First-principles data

GGA-PBEsol predicts that Hf6MnAsP (P-6, #174) (AFM, alternating (10-11) planes) has a density of 12.75 g/cm³ and a mean distance to the nearest neighbour of 2.656 Å.
r²SCAN predicts that CaCoIn2 (Cmcm, #63) has a density of 6.393 g/cm³, a mean distance to the nearest neighbour of 2.724 Å, a lattice constant a of 4.296 Å, a lattice constant b of 10.57 Å, a lattice constant c of 7.520 Å and a mean distance from the Co site to its 9 nearest neighbours of 2.822 Å.
GGA-PBEsol gives Cr2TiW2N5 (P-6m2, #187) (ordered, space group P-6m2, 10% unlike pairs) a density of 10.68 g/cm³, a mean distance to the nearest neighbour of 2.087 Å, a lattice constant a of 2.801 Å and a lattice constant c of 27.00 Å.
HSE gives Tl2CuAuI6 (I4/mmm, #139) a density of 6.066 g/cm³, a mean distance to the nearest neighbour of 2.884 Å, a lattice constant a of 8.122 Å, a lattice constant c of 11.88 Å and a mean distance from the Tl site to its 12 nearest neighbours of 4.121 Å.
r²SCAN predicts that Ta5C3Sb2 (R-3m, #166) has a density of 13.30 g/cm³, a mean distance to the nearest neighbour of 2.340 Å, a lattice constant a of 3.317 Å, a lattice constant c of 46.53 Å and a mean distance from the Sb site to its 6 nearest neighbours of 2.895 Å.
HSE gives cubic pyrochlore calcium pyrotantalate (biaxial ε_∥ = -2%, (001) plane) a density of 6.641 g/cm³, a mean distance to the nearest neighbour of 2.035 Å, a shortest distance from Ta to its first shell of neighbours of 1.949 Å, a longest distance from Ta to its first shell of neighbours of 1.967 Å and a strain normal to the (001) plane of 1.410 %.
r2SCAN+D3(BJ) predicts that C10H6N2Se2 (P-1, #2) has a density of 2.050 g/cm³, a mean distance to the nearest neighbour of 1.239 Å, a lattice constant b of 8.458 Å, a lattice constant c of 8.558 Å and a mean distance from the Se site to its first shell of neighbours of 1.856 Å.
r²SCAN predicts that InAl3As2P2 (P3m1, #156) has a density of 3.690 g/cm³, a mean distance to the nearest neighbour of 2.420 Å, a lattice constant a of 4.007 Å, a lattice constant c of 13.19 Å and a mean distance from the P site to its 4 nearest neighbours of 2.442 Å.
r²SCAN predicts that PtPbH6 (R-3m, #166) has a density of 8.311 g/cm³, a mean distance to the nearest neighbour of 1.762 Å, a lattice constant a of 4.775 Å, a lattice constant c of 12.40 Å and a mean distance from the Pt site to its 6 nearest neighbours of 1.635 Å.
r2SCAN+rVV10 predicts that I (I4/mmm) has a density of 5.503 g/cm³, a mean distance to the nearest neighbour of 3.210 Å, a lattice constant a of 3.210 Å, a lattice constant c of 7.432 Å and a mean distance from the I site to its 4 nearest neighbours of 3.210 Å. In the lab, I2 (rhombic, Cmce) shows a density of 4.93 g/cm³.
GGA-PBEsol gives Pb4Te2SSe (Cm, #8) a density of 6.772 g/cm³, a mean distance to the nearest neighbour of 2.960 Å, a lattice constant a of 15.87 Å, a lattice constant b of 4.794 Å, a lattice constant c of 9.787 Å and a β of the conventional cell of 128.1 °.
GGA-PBEsol gives Cs3Cl2Br (P-3m1, #164) a density of 3.551 g/cm³, a mean distance to the nearest neighbour of 3.481 Å, a lattice constant a of 4.945 Å, a lattice constant c of 12.14 Å and a mean distance from the Cs site to its 6 nearest neighbours of 3.500 Å.
r²SCAN predicts that TlGeTe3 (P21/m) (at 1.5 GPa) (remark: doubtful: the cells may differ in a second way, such as a distortion that only some of them made, so their differences needn't come from the stated change) has a density of 7.348 g/cm³, a mean distance to the nearest neighbour of 2.992 Å, a shortest distance from Te to its first shell of neighbours of 2.852 Å, a longest distance from Te to its first shell of neighbours of 3.624 Å and a change in volume of -6.248 %.
r²SCAN predicts that Ba2Ni2Al (Immm, #71) has a density of 5.260 g/cm³, a mean distance to the nearest neighbour of 2.760 Å, a lattice constant a of 4.233 Å, a lattice constant b of 6.316 Å and a mean distance from the Ba site to its 15 nearest neighbours of 3.664 Å.
r²SCAN gives Ga3Al2N3P2 (Cm) a density of 4.297 g/cm³, a mean distance to the nearest neighbour of 2.019 Å, a lattice constant a of 17.78 Å, a lattice constant b of 3.425 Å, a lattice constant c of 4.829 Å and a β of the conventional cell of 105.2 °.
rev-vdW-DF2 gives Ge3Te4 (R-3m) a density of 6.248 g/cm³, a mean distance to the nearest neighbour of 2.851 Å, a lattice constant a of 4.029 Å, a lattice constant c of 41.31 Å and a mean distance from the Ge site to its 6 nearest neighbours of 2.934 Å.